[r2SCAN+rVV10] La2AuAl7 (P4mm): formation energy per atom = -0.56 eV per atom
[rSCAN] ZrNbFe2 (P4/mmm) (remark: doubtful: it includes the strain energy of another functional's geometry): formation energy per atom = 0.00 eV per atom
[PET-MAD-S 1.6 (machine-learned potential)] trigonal YCu2P2 (No. 164): formation energy per atom = -0.86 eV per atom
[r2SCAN+D3(BJ)-ATM] Ti2NbN3 (Immm): formation energy per atom = -1.73 eV per atom
[GAM] orthorhombic Ni2CuAl3 (No. 65): formation energy per atom = -0.51 eV per atom
[HSE06] tetragonal Y3Ag2Ga (No. 123): formation energy per atom = -0.47 eV per atom
[rev-vdW-DF2] orthorhombic BaIBr (No. 62) (remark: doubtful: it includes the strain energy of another functional's geometry): formation energy per atom = -2.38 eV per atom
[r2SCAN] trigonal SnGe4C7 (No. 156): formation energy per atom = 0.81 eV per atom
[LDA] tetragonal TiSiO4 (No. 82) (remark: doubtful: it includes the strain energy of another functional's geometry): formation energy per atom = -3.10 eV per atom
[AM05] tetragonal LaPd4In2 (No. 139) (remark: doubtful: it includes the strain energy of another functional's geometry): formation energy per atom = -0.68 eV per atom
[PBEsol] hexagonal TaMo2C (No. 194): formation energy per atom = -0.06 eV per atom
[LDA] triclinic ordered BeZn1.5Cd0.5S2Te (No. 1) (remark: doubtful: it includes the strain energy of another functional's geometry): formation energy per atom = -0.68 eV per atom
[PBEsol] orthorhombic TiRu3O8 (No. 71): formation energy per atom = -1.57 eV per atom
[LDA] rhombohedral Sn3PbSi (No. 160) (remark: doubtful: it includes the strain energy of another functional's geometry): formation energy per atom = 0.19 eV per atom
[r2SCAN+D3(BJ)] rhombohedral ordered AsSbS1.5Te1.5 (No. 166): formation energy per atom = -0.03 eV per atom
[PBEsol] cubic ScRhZn4 (No. 216): formation energy per atom = -0.50 eV per atom